With HSE06@PBE, we obtain for cadmium telluride (P6222) a calculated smallest direct gap of 0.899 eV. As measured, CdTe (zinc blende, F-43m) has a band gap of 1.5 eV.
Calculations on GaAl2Sb3 (P3m1) with HSE06@PBE yield a calculated smallest direct gap of 1.126 eV.
With PBEsol, we obtain for MgTiGeO5 (Amm2) (+2.4% biaxial strain in the (010) plane) a calculated smallest direct gap of 2.817 eV.
With B3LYP, we obtain for WTeMo2O12 (P4) a calculated smallest direct gap of 2.221 eV.
Calculations on 4H-zinc sulfide (P63mc) with mBJ yield a calculated smallest direct gap of 3.854 eV. Experimentally, it has a band gap of 3.85 eV (4H).
With HSE06, we obtain for In2Al2P3As (Pm) a calculated smallest direct gap of 1.796 eV.
Calculations on Pb3SnS4 (lead tin sulfide) (P4/mmm) (fixed Pb3SnSe4 cell) with PBEsol0 yield a calculated smallest direct gap of 1.335 eV.
With SCAN, we obtain for ZnHgSSe (R3m) (at 2 GPa) (remark: doubtful: the gap is so narrow that the bands may be crossed or inverted) a calculated smallest direct gap of 0.063 eV.